According to PET-OMat-S (machine-learned potential), SrMg2Cd2 (space group I4/mmm, no. 139) (remark: without LO-TO splitting) has a top zone-centre optical mode of 212 1/cm.